compound; system; functional; remark; result
the reaction Si2H6* → SiH3SiH2* + H* on Co/Si-terminated CoSi(100) precovered with 1.9 (EtCp) per nm²; 1.56 nm² cell; harmonic transition-state theory on rev-vdW-DF2; this method missed its lab check on clean surfaces' barriers; "log10 of the backward rate constant in site⁻¹ s⁻¹ at 300 °C and unit coverages 7.5; common logarithm of the reaction probability per surface collision from the gas phase at 300 °C, layer blocking not included 0.0"
SiH3N(CH3)2* dissociation to N(CH3)2* and SiH3* on Si-precovered, Si-terminated NbSi2(10-12) (13.7 added atoms/nm²); slab cell with a surface area of 1.53 nm²; harmonic transition-state theory on rev-vdW-DF2; "this method missed its lab check on clean surfaces' barriers; the surface itself rearranges; the layer rearranges into a higher form than its reference, and a lower one may exist; the layer has a lower arrangement that the search missed"; log10 of the backward rate constant in site⁻¹ s⁻¹ at 300 °C and unit coverages 1.2
decomposition of adsorbed Mo(NH3)I3 to adsorbed MoI3 and NH3 over the Mo/N-terminated (001) surface of β-Mo2N; -; harmonic transition-state theory on RPBE//rev-vdW-DF2; "the program warned about an electronic state; no saddle, as the path falls straight to the products; further bonds break past the saddle"; log10 of the backward rate constant in site⁻¹ s⁻¹ at 300 °C and unit coverages 9.2
conversion of adsorbed PtF6 and adsorbed silicon into adsorbed PtF5 and adsorbed SiF on Pt(111); -; harmonic transition-state theory on rev-vdW-DF2; "this method missed its lab check on barriers; the saddle is only one stage's, and another may be higher; DFT didn't follow the whole path"; log10 of the backward rate constant in site⁻¹ s⁻¹ at 300 °C and unit coverages -11.1
NH3* → NH2* + H*, Ru(0001), 3.1 Me-amd nm⁻² precoverage; 1.59 nm² cell, Me-amd: N,N'-dimethylacetamidinate; harmonic transition-state theory on RPBE//rev-vdW-DF2; -; "log10 of the backward rate constant in site⁻¹ s⁻¹ at 300 °C and unit coverages -0.3; common logarithm of the reaction probability per surface collision from the gas phase at 300 °C, layer blocking not included -15.3"
the reaction Cu(Cp)* → Cu(cyclo[CCHCHCHCH])* + H* on Cu(111); -; harmonic transition-state theory on RPBE//rev-vdW-DF2; an adsorbate's ring lies on the surface, and has nearly left its metal; log10 of the backward rate constant in site⁻¹ s⁻¹ at 300 °C and unit coverages 7.7
Si2H6* → 2 SiH3* on the Si-terminated HfSi(210) surface (b < c < a); -; harmonic transition-state theory on r2SCAN+rVV10//rev-vdW-DF2; the same calculation in rev-vdW-DF2 missed its lab check on barriers; "log10 of the backward rate constant in site⁻¹ s⁻¹ at 300 °C and unit coverages 6.2; log10 of the reaction probability per gas-surface collision at 300 °C 0.0"
elementary step SiCl2* → SiCl* + Cl* on the Si termination of Mo3Si(110) at 8.9 nm⁻² C precoverage; slab cell with a surface area of 1.35 nm²; harmonic transition-state theory on rev-vdW-DF2; "this method missed its lab check on clean surfaces' barriers; the surface itself rearranges; the layer rearranges into a higher form than its reference, and a lower one may exist; the saddle has no imaginary mode on a rigid slab; may include a further rebuilding of the surface"; log10 of the backward rate constant in site⁻¹ s⁻¹ at 300 °C and unit coverages 6.9
the reaction SiBr2CH3* → SiBrCH3* + Br* on Mo(110); -; harmonic transition-state theory on rev-vdW-DF2; "this method missed its lab check on barriers; further bonds break past the saddle"; log10 of the backward rate constant in site⁻¹ s⁻¹ at 300 °C and unit coverages -5.2
the reaction SiH3Cl* → SiH2Cl* + H* on Si-terminated C54-TiSi2(111) precovered with 5.9 I per nm²; 1.36 nm² cell; harmonic transition-state theory on optB88-vdW//rev-vdW-DF2; "the same calculation in rev-vdW-DF2 missed its lab check on clean surfaces' barriers; the surface itself rearranges; the layer has a lower arrangement that the search missed; the saddle has no imaginary mode on a rigid slab; the layer rearranges into a higher form than its reference, and a lower one may exist"; log10 of the backward rate constant in site⁻¹ s⁻¹ at 300 °C and unit coverages 7.7
the reaction Al(C2H5)3* + RuCl2(CO)3* → Al(C2H5)3Cl* + RuCl(CO)3* on Al/Ru-terminated RuAl(110); -; harmonic transition-state theory on rev-vdW-DF2; "this method missed its lab check on barriers; a bond is so stretched that an adsorbate may be little more than its pieces; the barrier may be too low, as DFT didn't follow the whole path"; log10 of the backward rate constant in site⁻¹ s⁻¹ at 300 °C and unit coverages 4.2
reaction Zr(CH3CH(CH2)CH3)CpCl2* → Zr(CH3C(CH2)CH3)CpCl2* + H* on Al-terminated D023-ZrAl3(110); -; harmonic transition-state theory on RPBE//rev-vdW-DF2; "a bond is so stretched that an adsorbate may be little more than its pieces; the barrier may be too low, as DFT didn't follow the whole path"; log10 of the backward rate constant in site⁻¹ s⁻¹ at 300 °C and unit coverages 13.1